DFT results

ε-Au$_3$In, (100) face, film thickness 4.7 Å
functional: PBEsol
work function Φ: 4.72 eV

1T-TiSe$_2$, isolated sheet, 5 layers thick
functional: SCAN
work function Φ: 5.48 eV

CaSi, (001) surface slab, thickness ≈ 10 Å
functional: r2SCAN+D4
work function Φ: 3.53 eV

Pd$_4$ZnAl in Pmn2$_1$, (100) face, film thickness 4.1 Å
functional: PBEsol
work function Φ: 4.78 eV

rock-salt HfN in Fm-3m, (110) surface, 9.5 Å film
functional: LDA
work function Φ: 3.68 eV
experiment: HfN (Fm-3m): work function = 3.7 eV

PtPdSi2 in Pmc21, (010) surface, 6.0 Å film
functional: r2SCAN+SOC
work function Φ: 4.99 eV

Ca$_2$GaSb in Amm2, (010) face, film thickness 6.9 Å
functional: PBE+D4
work function Φ: 3.22 eV

Hf, (10$\bar{1}$0) surface slab, about 11 Å thick, with tungsten in place of the outermost hafnium
functional: r2SCAN
work function Φ: 4.72 eV